According to derived from Eliashberg theory (on r²SCAN's linear response, with PBEsol's spin-orbit correction), Pt3Tl (Pm-3m) (spin-orbit: if heavy) has a thermodynamic critical field Hc at 0 K of 12 mT.
According to Ziman's formula (on r²SCAN's electron-phonon coupling, with PBEsol's spin-orbit correction), ZrTa3C4 (Cmmm) (spin-orbit: if heavy) has a phonon-limited TCR at room temperature (r2SCAN, including any SOC correction) of 0.408 % per K.
According to r²SCAN+U, Cr4SiSe8 (F-43m) has an average linear thermal expansivity at room temperature from a full QHA calculation with r2SCAN+U of 11.7 ×10⁻⁶ K⁻¹ and a fraction of the positive contribution to thermal expansion canceled by modes with negative Grüneisen parameters at room temperature (r2SCAN+U) of 0.00 %.
According to r²SCAN+rVV10, a (010)-oriented Ga2AlN3 surface (Imm2) has a surface energy of 2.26 J m⁻².
At the r²SCAN level, pseudocubic Si3P4 (P-43m) shows an average volume per atom of 18.7 Å³ per atom.
According to r²SCAN, Dy3P2Se (P-3m1) has a shear modulus μ of 62 GPa and a Young's modulus E of 151 GPa.
According to perturbation theory (r²SCAN), BiMgO3 (R3) has an ε∞ (AMSET input) of 5.1.
According to r²SCAN, ScTiNi2Sn2 (R3m) has an average volume per atom of 18.2 Å³ per atom.
According to r²SCAN, Ca6HfO8 (Fm-3m) has a κL along a at room temperature (BTE, r2SCAN) of 7.56 W/(m·K), a κ_lat,b (300 K, BTE, r2SCAN) of 7.56 W/(m·K), a κL along c at room temperature (r2SCAN-BTE) of 7.56 W/(m·K), a phonon mean free path at 50% cumulative lattice thermal conductivity at room temperature (BTE, r2SCAN) of 52.5 nm, an isotopically pure average lattice thermal conductivity at room temperature (r2SCAN, BTE) of 7.62 W/(m·K) and a Γ_4ph/Γ_total of heat-carrying phonons at room temperature (r2SCAN, BTE) of 3.8 %.
At the fully quasi-harmonic phonons in HSE06 (with r²SCAN's k-mesh correction) level, chalcopyrite ZnGeAs2 (I-42d) shows a full-QHA orientation-averaged linear expansion coefficient αL at room temperature with the HSE06 hybrid functional of 7.1 ×10⁻⁶ K⁻¹.
At the r²SCAN level, YScS3 (Pnma) shows a calculated band-gap energy of 2.14 eV.
At the HSE06 level, Rb2Sn2O3 (R-3m) shows a calculated direct band gap of 1.65 eV and a bandgap calculated with spin–orbit coupling (SOC) of 1.55 eV.